Computed values

At the DFT (r2SCAN) level, a Si monovacancy near the interface between SiO₂ and Si(110) (site with 4 bonded Si neighbours, 8.6 Å into Si from interface 1) (remark: one site in one model; the same calculation in HSE06 missed its lab check) shows an effective correlation energy U (charge +1) of 0.27 eV, an effective correlation energy U (charge 0) of 0.52 eV, an effective correlation energy U (charge -1) of 0.21 eV and an effective correlation energy U (charge -2) of 0.66 eV.
According to HISS, interstitial H near the interface of Al2O3 on As-terminated In0.5Ga0.5As(001) (in In₀.₅Ga₀.₅As, 1.6 Å from interface 2 (lower As-terminated In₀.₅Ga₀.₅As(001) face/Al₂O₃), bonded to 1 As for q = +1 and 1 As for q = -1) (remark: one site in one model; not converged with the cell's size; the same calculation in HSE06 missed its lab check) has an effective correlation energy U (charge 0) of -0.11 eV.
At the DD-PBE0 level, N on O's site in amorphous Ga-Zn oxide (Ga:Zn = 1:2) (at an O site originally bonded to Zn at 1.90 Å, Zn at 1.92 Å, Zn at 1.95 Å, Zn at 2.04 Å) (remark: a learned potential made the glass; not checked against measurements, and a related check on crystals missed; a single hole may be bound too weakly; one site in one model) shows an effective correlation energy U of 0.39 eV.
According to HISS, the oxygen vacancy near the interface between nitrided SiO₂ and the polar faces of 4H-SiC (in a-SiO₂ at a distance of 5.5 Å from interface 1, where the 4H-SiC (0001) Si face meets nitrided SiO₂, position coordinated to 2 Si) (remark: one site in one model; not converged with the cell's size; the same calculation in HSE06 missed its lab check) has an effective correlation energy U (charge +1) of -1.55 eV.
At the hybrid DFT (HSE06) level, substitutional N at the O site in a-InGaZnO with In:Ga:Zn = 5:1:6 (O site originally coordinated by three Zn at 1.94, 1.97 and 2.03 Å and one In at 2.10 Å) (remark: a learned potential made the glass; not checked against measurements, and a related check on crystals missed; a single hole may be bound too weakly; one site in one model) shows an effective correlation energy U of -0.05 eV.
At the DFT (r2SCAN) level, N on O's site in amorphous In-Ga-Zn oxide (In:Ga:Zn = 3:1:1) (at an O site originally bonded to In at 2.12 Å, In at 2.24 Å, In at 2.34 Å, In at 2.37 Å) (remark: a learned potential made the glass; not checked against measurements, and a related check on crystals missed; a single hole may be bound too weakly; one site in one model; includes a lasting rearrangement of the glass) shows an effective correlation energy U of -0.38 eV.
At the DD-PBE0 level, self-trapped holes (a peroxide at charge +2) in amorphous In-Zn oxide (In:Zn = 1:1) (on atoms within a few Å of an O site at the top of the valence band, originally bonded to Zn at 1.90 Å, Zn at 1.92 Å, In at 2.13 Å) (remark: a learned potential made the glass; not checked against measurements, and a related check on crystals missed; a single hole may be bound too weakly; one site in one model; includes a lasting rearrangement of the glass) shows an effective correlation energy U of -0.88 eV.
According to hybrid DFT (HSE06), O interstitial in amorphous Ga-Zn-O (Ga:Zn = 1:1) (site giving a peroxo group in the 0 state, bound through one O to two Zn at 1.96 and 1.98 Å and through the other to Ga at 1.91 Å and Zn at 2.17 Å) (remark: a learned potential made the glass; not checked against measurements, and a related check on crystals missed; a single hole may be bound too weakly; one site in one model) has an effective correlation energy U of -0.54 eV.
At the DFT (r2SCAN) level, O at an interstitial site in amorphous In-Ga-Zn oxide (In:Ga:Zn = 3:2:1 at. ratio) (at a site where it rests at charge 0 as a peroxide ion, with O bonded to In at 2.14 Å, In at 2.14 Å, and O bonded to Zn at 1.96 Å, In at 2.24 Å, Zn at 2.30 Å) (remark: a learned potential made the glass; not checked against measurements, and a related check on crystals missed; a single hole may be bound too weakly; one site in one model) shows an effective correlation energy U of 0.06 eV.
At the TASK level, an O vacancy near the interface of SiO₂ on Si₀.₇₅Ge₀.₂₅(001) strained to Si (z = 0.7 Å into a-SiO₂ (z = 0 at interface 2), bonding neighbors: 2 Si) (remark: one site in one model; the same calculation in HSE06 missed its lab check) shows an effective correlation energy U (charge +1) of -1.76 eV.
At the TASK level, an N vacancy near the interface of Si3N4 on the polar faces of Al0.25Ga0.75N (3.4 Å into the amorphous Si3N4 from interface 1, the metal face, (0001), of Al0.25Ga0.75N against Si3N4, at a site bonded to 3 Si) (remark: one site in one model; includes a wider rearrangement of the stack; the same calculation in HSE06 missed its lab check) shows an effective correlation energy U (charge 0) of 0.03 eV.
According to HISS, one N atom replacing one O atom in a-InGaZnO₄ at a reduced density of 4.75 g/cm³ (where the host O had one 1.82 Å bond to Ga and two bonds to In of 2.07 and 2.17 Å) (remark: a learned potential made the glass; not checked against measurements, and a related check on crystals missed; a single hole may be bound too weakly; one site in one model) has an effective correlation energy U of 1.80 eV.